DFT results

CoPtGeSi [P21], (100) slab, 9.5 Å thick film by LDA => work function Φ 4.83 eV
Sn2SSe [Pmn21], (100) slab, 6.2 Å thick film by LDA => ionization potential 5.18 eV
La2CuO4 [Cmce], Li at the Cu position, substitution level 1/4 by r2SCAN+SOC (remark: doubtful: it includes the strain energy of another functional's geometry) => ΔE_sub -2.78 eV
InP [P63/mmc] by PBE => N(E) within ~0.2 eV of E_F 0.370 states/eV per atom, average electron speed at the Fermi level 6.469 10⁵ m/s
CdHgSe2 [P3m1] by MACE-MPA-0 (machine-learned potential) => volume 30.7 Å3/atom
B1 MgO, F at the O position, 6.25% F doping by HSE06 (remark: doubtful: the moment doesn't fit the electron count, so bands are partly filled on this k-mesh) => calculated largest energy gap near the Fermi level 5.555 eV, calculated E_LUMO − E_HOMO 0.000 eV, cell spin magnetic moment 0.750 μ_B, largest single-site spin moment (m_max) 0.018 μ_B; vs expt.: undoped MgO (NaCl type, Fm-3m): band gap = 8.0 eV
L10 NiPt [P4/mmm], (110) slab, 5.8 Å thick film by EAM (force field) => surface formation energy 2.48 J m-2
TiW [Cmmm], (010) surface, 9.0 Å film by PBEsol => mean nearest-neighbour (NN) spacing 2.658 Å, slab thickness d between the centres of the outermost atoms 6.767 Å, min. internuclear distance 2.603 Å
Ga2AlAs3 [P2], Sb at the As position (next to 2 Al and 2 Ga), substitution level 1/12 by PBEsol (remark: doubtful: it includes the strain energy of another functional's geometry) => ΔE_sub 0.74 eV
Sr2SbPSe6, atomically thin sheet by MS2 => ionization potential 6.30 eV
PbCl2-type BaI2, (001) slab, 16.3 Å thick film by PBE => mean nearest-neighbour (NN) spacing 3.490 Å, slab thickness d between the centres of the outermost atoms 15.12 Å, min. internuclear distance 3.416 Å
BaAl5O9 [P63/mmc], S at the O position (site 1 of 3), substitution level 1/18 by PBE => unit-cell edge length a 5.719 Å, lattice parameter c 14.16 Å, avg. dopant–NN distance (2 neighbors) 2.251 Å, volume change per atom 5.423 %
VSSe [P63mc], atomically thin sheet, 2 monolayers by PBE+D3(BJ) => cleavage energy E_cl 0.63 J m-2
PtPdGeSi [Pmc21], (010) slab, 12.2 Å thick film by PW91 => N(E) within ~0.2 eV of E_F 0.378 states/eV per atom
NaYAgIn [P4mm], (110) slab, 7.7 Å thick film by PBE => N(E) within ~0.2 eV of E_F 0.740 states/eV per atom
beta-Co, (111) slab, 4.0 Å thick film by PBE (remark: doubtful: it includes the strain energy of another functional's geometry) => surface formation energy 2.04 J m-2; vs expt.: Co (Fm-3m): mean surface energy = 1.95 J/m² (solid at melting point)
Cs2GeF6 [Fm-3m], (110) slab, 13.0 Å thick film by MS2 => electron affinity 1.89 eV
Ag12In2GaSn [I4/mmm] by PBEsol => formation energy per atom -0.04 eV/atom
FeB-type YNi [Pnma], (010) slab, 6.1 Å thick film by r2SCAN => N(E) within ~0.2 eV of E_F 0.608 states/eV per atom
RuCuAl4 [P4/mmm] by PBE => c33 272.8 GPa, c44 42.64 GPa
GaAl2AsSb2 [P3m1], (11-20) surface, 6.4 Å film by LAK => electron affinity 4.66 eV
Y2Bi3SbO8Br2 [I4mm] by r2SCAN => calculated E_gap 1.52 eV
Al2B2N2AsP [Pmm2] by PBE+D3(BJ) => alloy formation enthalpy from the P-6m2 parent compounds AlBNAs and AlBNP -5.168 meV/atom
Cr2MoSi [Ama2] by MACE-MPA-0 (machine-learned potential) => volume 12.6 Å3/atom
VNbS4 [Cmmm], (100) slab, 12.3 Å thick film by PBEsol => work function Φ 5.09 eV
GaAl11 [Amm2], neutral Ga interstitial, 36-atom cell by PBEsol => N(E) within ~0.4 eV of E_F 0.406 states/eV per atom
Hf3NbC4 [R-3m] by LDA => N(E) within ~0.4 eV of E_F 0.234 states/eV per atom
Ta2Nb2AsP3 [Pmm2], Si at the P position (next to 6 Nb), 16.7% Si doping by r2SCAN => unit-cell edge length a 3.379 Å, lattice parameter b 3.365 Å, lattice parameter c 11.51 Å, avg. dopant–NN distance (6 neighbors) 2.568 Å, volume change per atom 0.770 %
Sr5Si3 [Fmmm], neutral vacant Sr site (4-fold site), 32-atom supercell, Si-rich conditions by PBE => formation energy 0.68 eV
Sn5SSe9 [P3m1], Cl at the Se position (site 8 of 9), substitution level 1/27 by PET-MAD-S 1.6 (machine-learned potential) (remark: doubtful: it includes the strain energy of another functional's geometry) => ΔE_sub -0.88 eV
Cr2WMoN4 [P3m1], Ti substituting for Mo, 1 in 4 by TPSS (remark: doubtful: it includes the strain energy of another functional's geometry) => ΔE_sub -2.57 eV
Cd3ZnSe4 [Cm], (010) slab, 10.5 Å thick film by rSCAN => ionization potential 6.09 eV